Calculated properties

When Ta(NtBu)(NEt2)3 adsorbed on Si0.5Ge0.5(100)-(2×1), with one H on each dimer atom (molecularly adsorbed at 0.41 per nm²) is calculated with rev-vdW-DF2//r2SCAN+rVV10 (remark: not checked against measurements; one random arrangement of the alloy), the adsorption energy (negative if bound) is -0.77 eV.

When N₂H₄(ads) on NH-precovered Rh(211) with a NH areal density of 9.4 × 10^14 cm⁻² (supercell area of 1.07 nm²) is calculated with rev-vdW-DF2, the shortest bond from adsorbate N to surface Rh is 2.17 Å, the N-H bond length within the adsorbate is 1.03 Å and the N-N bond length within the adsorbate is 1.45 Å.

When NH3 adsorbed on amorphous SiO2 with 4.1 Si-CH3 per nm² (coverage 0.69 per nm², intact) is calculated with HSE06-D3//r2SCAN+rVV10 (remark: not checked against measurements; one small patch, and a learned potential made the glass), the adsorption energy (negative if bound) is -0.40 eV.

When the aqueous half-reaction [CeF4(H2O)4] + e⁻ ⇌ [CeF4(H2O)2]⁻ + 2 H2O is calculated with r2SCAN-D4/SMD//B3LYP-D4 with no outer waters and a literature proton hydration energy (remark: the same calculation in ωB97M-V/SMD missed its lab check; the method's mean absolute error on like measurements is 0.26 V; Ce's f orbital was held fixed, which can move it by several kJ/mol), the standard reduction potential vs SHE is -0.33 V.

When the reaction C2* → 2 C* on Si-terminated HfSi(210) (axes b < c < a) is calculated with harmonic transition-state theory on rev-vdW-DF2 (remark: this method missed its lab check on barriers; the saddle has no imaginary mode on a rigid slab; the surface itself rearranges), the log10 of the forward rate constant in s⁻¹ (200 °C) is -3.8, the log10 of the forward rate constant in s⁻¹ (300 °C) is -0.7 and the log10 of the forward rate constant in s⁻¹ (400 °C) is 1.4.

When an Al interstitial in tungsten disilicide [I4/mmm] is calculated with r2SCAN (remark: not checked against measurements; may not be converged with the cell's size; it pushes an atom of Si off its site), the solution energy (against bulk Al) is 5.85 eV.

When gaseous InFCl2 (name: dichlorofluoroindium) is calculated with ωB97M-V//ωB97X-D3(BJ), the Cl 3p share of the orbital emptied by vertical ionization is 99 % and the root-mean-square radius of the orbital emptied by vertical ionization is 2.3 Å.

We ran DD-RSH-CAM on a H interstitial in hexagonal boron nitride (remark: this method missed its lab check) and found that its highest stable charge is 1 e and its lowest stable charge is -1 e.